DFT results

* InNiGe (F-43m): PBEsol DOS near EF (about ±0.4 eV) 0.375 states/eV per atom
* PtPdSi (Pnma), Ni substituting for Pd, 1 in 8: SG4 DOS near EF (about ±0.4 eV) 0.201 states/eV per atom
* MnFeAl12 (Amm2), neutral H interstitial, 28-atom cell: r2SCAN DOS near EF (about ±0.4 eV) 0.287 states/eV per atom
* tetragonal CsCuF₃ (I4/mcm, #140), neutral F vacancy (6-fold site), 30-atom cell: HSE06 DOS near EF (about ±0.4 eV) 0.164 states/eV per atom
* BaSrPtZn (R3m), neutral Sr-on-Pt antisite, 28-atom cell: HSE06 DOS near EF (about ±0.4 eV) 0.666 states/eV per atom
* orthorhombic CoGaSn (Ima2, #46): AM05 DOS near EF (about ±0.4 eV) 0.751 states/eV per atom
* hexagonal ZrNb₅N₆ (P6̄m2, #187), neutral Nb vacancy (site 3 of 3), 48-atom cell: HSEsol DOS near EF (about ±0.4 eV) 0.206 states/eV per atom
* orthorhombic Pd₃S (Cmcm, #63), substitutional Sb impurity at the Pd site (10-fold site), 4.17% Sb: HISS DOS near EF (about ±0.4 eV) 0.286 states/eV per atom